Calculated properties

[GGA-PBEsol] AgAu3Sb (C2/c): enthalpy of formation = 0.02 eV per atom
[HSE] YLuNi2In4 (Amm2): enthalpy of formation = -0.53 eV per atom
[r²SCAN] Ba2GeO2S2 (P21/m): enthalpy of formation = -2.22 eV per atom
[r2SCAN-L] Sr2Pt2SiGe5 (Amm2) (remark: doubtful: it includes the strain energy of another functional's geometry): enthalpy of formation = -0.59 eV per atom
[vdW-DF-C09] AgCuAu2Sn2 (Cmme) (remark: doubtful: it includes the strain energy of another functional's geometry): enthalpy of formation = -0.05 eV per atom
[OFR2] Zr4GaB (P4/mcc) (remark: doubtful: it includes the strain energy of another functional's geometry): enthalpy of formation = -0.42 eV per atom
[LDA] hexagonal SrNiO3 (P63/mmc) (remark: doubtful: it includes the strain energy of another functional's geometry): enthalpy of formation = -2.05 eV per atom
[PET-OMat-S (machine-learned potential)] Pt4Cu5Ge (P-1): enthalpy of formation = -0.22 eV per atom
[PET-OMAD-S (machine-learned potential)] MgZn3Cd2S2Se4 (Cm): enthalpy of formation = -0.76 eV per atom
[GGA-PBEsol] Sr3Ta2TiO9 (P-3m1): enthalpy of formation = -3.10 eV per atom
[vdW-DF3-opt2] SiC (Amm2) (remark: doubtful: it includes the strain energy of another functional's geometry): enthalpy of formation = 0.15 eV per atom [lab value: SiC (phase not stated): formation enthalpy = -65.3 kJ/mol (298 K, marked uncertain)]
[r²SCAN] Ba8Sr6Ir (R-3): enthalpy of formation = -0.07 eV per atom
[PET-OMat-S (machine-learned potential)] Ta4VNi (Amm2): enthalpy of formation = -0.02 eV per atom
[r²SCAN] Nb2MoWPt2Al10 (Fmm2): enthalpy of formation = -0.49 eV per atom
[mBEEF] LaHO2 (P21/m): enthalpy of formation = -2.84 eV per atom
[HSE] Zn2Ga2N2SO (Pm): enthalpy of formation = -0.72 eV per atom
[r2SCAN+rVV10+SOC] Hf2ZrNbN3 (R3m): enthalpy of formation = -1.49 eV per atom
[HSE] TaCrGe (P-62m) (remark: doubtful: it includes the strain energy of another functional's geometry): enthalpy of formation = 0.02 eV per atom
[r²SCAN] LaCrCl2F4 (I4/mmm): enthalpy of formation = -3.15 eV per atom
[r²SCAN] Ti3MoGa2 (P4/mmm): enthalpy of formation = -0.44 eV per atom
[PET-OMat-S (machine-learned potential)] Mo3WPt8 (Immm): enthalpy of formation = -0.20 eV per atom
[r2SCAN+rVV10] Co6Fe3AlIn2 (Immm): enthalpy of formation = -0.12 eV per atom
[r2SCAN+D3(BJ)] KRhTe2 (P-3m1): enthalpy of formation = -0.75 eV per atom
[GGA-PBEsol] BaAlSiF (P4/nmm): enthalpy of formation = -1.67 eV per atom
[LDA] SrCaPdGa (Amm2) (remark: doubtful: it includes the strain energy of another functional's geometry): enthalpy of formation = -0.55 eV per atom
[r2SCAN+D3(BJ)] Zr3TiSe8 (R-3m): enthalpy of formation = -1.49 eV per atom
[HSE] Ru5Pt (P-6m2) (remark: doubtful: it includes the strain energy of another functional's geometry): enthalpy of formation = 0.02 eV per atom
[PET-MAD-S 1.6 (machine-learned potential)] B4PAs2Sb (R3m): enthalpy of formation = -0.02 eV per atom
[LDA] Ti3Sn (Cmcm) (remark: doubtful: it includes the strain energy of another functional's geometry): enthalpy of formation = -0.34 eV per atom
[GGA-PBEsol] ZnCdHg4S2Se4 (Cm): enthalpy of formation = -0.34 eV per atom
[r²SCAN] Sr2ZrTaO6 (Fm-3m): enthalpy of formation = -3.34 eV per atom
[PET-OMat-S (machine-learned potential)] Mn5B2Ga (I4/mcm): enthalpy of formation = -0.29 eV per atom